4H-SiC, Re on the Si site (ReSi), 4H polytype, charge +1, spin 1, on the quasi-cubic site of Si, about C3v symmetry, nucleus: C with 4 Si at 1.87 to 1.90 Å, 4.75 Å from the atom with the most spin, mean of 6 alike by HSE06 hybrid DFT -> isotropic ¹³C hyperfine coupling a 1.44 MHz, axial ¹³C hyperfine coupling b (A∥ = a + 2b) 0.23 MHz, net spin on the atom (in its Voronoi cell) 0.002 electrons
C (Fd-3m), Fe on C's site, charge -1, spin 1/2, about C3v symmetry, nucleus: C with 4 C at 1.49 to 1.55 Å, 2.51 Å from the atom with the most spin, mean of 3 alike by DD-PBE0 on HSE06 geometries -> isotropic ¹³C hyperfine coupling a -12.1 MHz, axial ¹³C hyperfine coupling b (A∥ = a + 2b) 0.55 MHz, net spin on the atom (in its Voronoi cell) 0.001 electrons
AlN, C-Zr pair (CN–ZrAl), charge +1, spin 1/2, about C3v symmetry, nucleus: C with 3 Al at 1.97 Å and 1 Zr at 2.10 Å, part of the defect and with the most spin by HSE06 hybrid DFT -> isotropic ¹³C hyperfine coupling a 49.2 MHz, axial ¹³C hyperfine coupling b (A∥ = a + 2b) 59.5 MHz, net spin on the atom (in its Voronoi cell) 0.654 electrons, net s spin on the atom (in its PAW sphere) 0.018 electrons, net p spin on the atom (in its PAW sphere) 0.338 electrons
h-BN (P63/mmc), C on N's site next to Si on B's site, at the measured lattice, charge +1, spin 1/2, about Cs symmetry, nucleus: C with 2 B at 1.51 Å and 1 Si at 1.74 Å, part of the defect and with the most spin by PBEsol on HSE06 geometries -> isotropic ¹³C hyperfine coupling a 28.4 MHz, axial ¹³C hyperfine coupling b (A∥ = a + 2b) 51.5 MHz, net spin on the atom (in its Voronoi cell) 0.564 electrons
ferroelectric orthorhombic HfO2, C-Zr pair (CO–ZrHf), charge -1, spin 1/2, on the O site with 4 Hf at a mean 2.18 Å, about C1 symmetry, nucleus: C with 3 Hf at 2.13 to 2.22 Å and 1 Zr at 2.19 Å, part of the defect and with the most spin by DD-PBE0 on HSE06 geometries (remark: this charge is never the stable one; the electron may be partly the host's own) -> isotropic ¹³C hyperfine coupling a 28.0 MHz, axial ¹³C hyperfine coupling b (A∥ = a + 2b) 58.2 MHz, net spin on the atom (in its Voronoi cell) 0.663 electrons
β-Si3N4, C-Mg pair (CSi–MgSi), charge -1, spin 1/2, about C1 symmetry, nucleus: C with 3 N at 1.31 to 1.42 Å, part of the defect, 2.65 Å from the atom with the most spin by r²SCAN on HSE06 geometries (remark: in a test radical the isotropic part was over 25% off the all-electron value) -> isotropic ¹³C hyperfine coupling a 0.12 MHz, axial ¹³C hyperfine coupling b (A∥ = a + 2b) 0.64 MHz